| crystal | case | functional | remark | result |
|---|---|---|---|---|
| C substituting for N at the 180° domain wall on (10-10) in wurtzite AlN | IDB* (zigzag), biaxial (0001) strain of +4%, defect charge state -1, areal density on the wall 1/(94 Å²), wall motion with no bowing or kinks allowed | PBEsol on r2SCAN+rVV10 geometries | not checked against measurements; uncorrected for its images' field, which can attract the wall | E_a for the wall step through the defect, easier direction 1.651 eV; energy barrier for the DW to step through the point defect, hard direction of motion 1.678 eV; E_a for domain-wall motion past the defect (overall, easy direction) 1.824 eV; maximum cumulative energy rise as the domain wall passes the defect, harder direction 1.852 eV |
| amorphous In-Ga-Zn-O (In:Ga:Zn = 1:3:2) | O atom (bonded to 1 Ga and 2 Zn; 3.00 Å from the defect) at an O vacancy holding two H (charge 0; as two H on metals; the missing O was bonded to 2 In and 1 Ga; nearest metals In at 1.8 Å, Ga at 1.8 Å, In at 2.3 Å, Ga at 3.1 Å and Ga at 3.2 Å) | r2SCAN meta-GGA | such values missed their lab check; a learned potential made the glass | ¹⁷O quadrupolar coupling constant C_Q 4.60 MHz; asymmetry parameter η of the electric field gradient tensor 0.23 |
| CHCHCHC adsorbed on Cu(111) | - | rev-vdW-DF2 | - | Bader charge on the adsorbate (net) -0.82 e; change in work function due to adsorption of one adsorbate per 0.9 nm² -0.48 eV; highest harmonic vibrational frequency of the adsorbate 3010 cm⁻¹ |
| the reaction SiF2I2* → SiF2I* + I* on Si-terminated tetragonal WSi2(112) | - | harmonic transition-state theory on RPBE//rev-vdW-DF2 | - | log10 of the site-normalized backward rate constant in s⁻¹ at unit coverages, 300 °C -3.9; common logarithm of the reaction probability per molecule striking the surface from the gas at 300 °C -9.9 |
| the reaction Ir(EtCp)* + H* → Ir* + EtCpH* on Si-terminated IrSi(011) (axes b < a < c) | EtCpH: 1-ethylcyclopentadiene | RPBE//rev-vdW-DF2 | this method puts whole depositions too far uphill | Δ_rE for separately adsorbed species 1.53 eV |
| t-zirconium dioxide | substitutional Ca on the Zr site, each chemical potential set to the energy per atom of the pure element | HSE06 hybrid DFT | a hybrid suits this metal reservoir poorly; not checked against measurements | E_form (E_F at midgap) 3.38 eV; most stable charge state with the Fermi level at midgap -2 e; defect formation energy ΔH_D,q (q = 0, E_F = E_V) 6.23 eV; defect formation energy ΔH_D,q (q = -2, E_F = E_V) 9.12 eV |
| gaseous CHBr | name: bromomethylene | ωB97M-V//ωB97X-D3(BJ) | a ground state's spin is unsure | multiplicity of the most stable spin state 1 |
| gas-phase reaction Se(nPr)2 → SeH(nPr) + propene | - | transition-state theory on ωB97M-V//PBE0-D3(BJ) | not checked against measurements | log10 k_uni (s⁻¹) in the high-pressure limit at 200 °C -18.2; log10 k_uni (s⁻¹) in the high-pressure limit at 300 °C -12.6; log10 k_uni (s⁻¹) in the high-pressure limit at 400 °C -8.6 |
| methylated amorphous SiO2 (a model of SiOCH), with 2.8 Si-CH3 and 1.4 OH per nm² | reaction O-H* + Ru(PhEt)(Et-chd) → O-Ru(PhEt)(Et-chd·H)* (Ru(PhEt)(Et-chd) = (1-ethyl-1,4-cyclohexadiene)(ethylbenzene)ruthenium) at a full inhibitor layer of bis(dimethylamino)dimethylsilane (bound by SiMe2(NMe2)2 + H* → SiC4H12N* + C2H7N; 0.7 per nm²), 1.45 nm² cell | r2SCAN+rVV10 | one patch of a glass that a learned potential made; the slab may have a lower form | H–C distance of the forming or breaking bond in the activated complex 1.15 Å; Ru–O distance of the forming or breaking bond in the activated complex 2.78 Å; O–H distance of the forming or breaking bond in the activated complex 1.88 Å; Ru–C distance of the forming or breaking bond in the activated complex 2.38 Å |
| C2H4 on mono-H-terminated Si(100)-(2×1), both dimer atoms carrying one H each | molecular adsorption, coverage 0.85 nm⁻² | r2SCAN+rVV10 | at best metastable, as a reacted form is lower in r2SCAN+rVV10 | Bader charge on the adsorbate (net, positive for electron loss) -0.01 e; adsorption-induced change in vacuum level, ΔE_vac -0.06 eV |
| zinc blende GeSi | substitutional Zr on the Ge site | r2SCAN meta-GGA | - | Bader charge of the Zr atom in charge state 0 1.38 e |
| fluorinated (0001)-oriented alpha-phase Al2O3, fluorine areal density 10.2×10¹⁴ cm⁻² | ligand transfer F* + AlCl(CH3)2 → CH3* + AlFCl(CH3), which hands CH3 to a top Al atom (originally bonded to 2 O and 2 F), 1.37 nm² slab cell | transition-state theory on RPBE//r2SCAN+rVV10 | r2SCAN+rVV10 missed its lab check on barriers; a higher saddle may lie on the way; the products lie above the transition state; the starting site has a lower form | base-10 logarithm of the forward rate constant in s⁻¹ at 150 °C, with the adsorbed state as the initial state 4.0; base-10 logarithm of the forward rate constant in s⁻¹ at 250 °C, with the adsorbed state as the initial state 5.6; base-10 logarithm of the forward rate constant in s⁻¹ at 350 °C, with the adsorbed state as the initial state 6.7 |
| (110)-oriented germanium with hydrogen surface termination outside the reaction site | band of the rock of AsH2 bonded to Ge (mixed with the wag of AsH2 bonded to Ge; one mode per cell) at the reacting site after the step AsH3(g) → AsH2* + H* (at two bonded surface atoms (bare Ge and bare Ge)), 1.4 nm² per periodic cell | DFT (PBEsol) | the product may have lower forms | harmonic vibrational frequency 581 cm⁻¹ |
| one H2 molecule on free-standing monolayer 1H-MoS2 with two S vacancies, one in each face and as close as they can be | - | r2SCAN+rVV10 | r2SCAN+rVV10 missed its lab check on the few such cases measured; the gas bonds to the opening on its way, and may stay there; the molecule splits and forms again on the way; the molecule can also react with the sheet | E_TS − E_sheet − E_gas for permeation 0.86 eV; energy barrier E_b for crossing the membrane from the physisorption well 0.93 eV |
| the aqueous cleavage of the Si-O bond of Si(OH)3-OGe(OH)3 (a cluster model of SiGe's oxide) by acid hydrolysis with H3O⁺ | 3 further explicit waters, etchant at 1 mol/L, associative path | ωB97M-V/SMD//B3LYP-D4 | this method missed its lab check; the change with temperature is unreliable; probably too high, as the hydronium must stay beside the bond | Gibbs energy of activation at 80 °C taken as the largest increase from the reactants or any preceding minimum 96.1 kJ/mol; log10 of the pseudo-first-order Eyring rate constant per bond in s⁻¹ at 80 °C and 1 mol/L etchant -1.4; Gibbs energy of activation at 160 °C taken as the largest increase from the reactants or any preceding minimum 115.0 kJ/mol; log10 of the pseudo-first-order Eyring rate constant per bond in s⁻¹ at 160 °C and 1 mol/L etchant -0.9 |
| Ru(CH2CHCHCH)(PhEt) adsorbed on Ru(10-11) | PhEt: ethylbenzene | r2SCAN+rVV10//rev-vdW-DF2 | the same calculation in rev-vdW-DF2 missed its lab check | formation energy referenced to solid Ru and gas-phase CH4 and H2 9.61 eV |